formula & space group & method & density of states within about 0.2 eV of the Fermi level [states/eV per atom] & shear modulus (Hill average) [GPa] & Young's modulus (Hill average) [GPa] & elastic constant C11 [GPa] & elastic constant C12 [GPa] & elastic constant C13 [GPa] \\
\hline
Ti2Ru4Ni2B & I4/mmm & DFT-r2SCAN & 0.499 & 114.4 & 297.9 & 416.2 & 148.1 & 203.7 \\